Simulation summary

Within r2SCAN, Mg segregant at the Σ3 (111)[11̄0] STGB in bcc W (on the most open W site of the GB, 1 solute/0.70 nm²) (remark: this method missed its lab check) is found to have a solute segregation energy, referenced to a substitutional site in bulk W (negative values favour segregation) of -0.77 eV. Within RPBE, phosphorus at the coincidence-lattice interface between the (001) faces of W and TiN (solute coverage 1 atom per 0.80 nm², 8:9 coincidence cell, 45° rotation, TiN strained -0.2% and -0.2%) (remark: not checked against measurements; an idealized interface, with no sites tried inside the TiN) is found to have a segregation energy at the most stable site, relative to a substitutional site in bulk W (negative = favorable segregation) of -2.95 eV.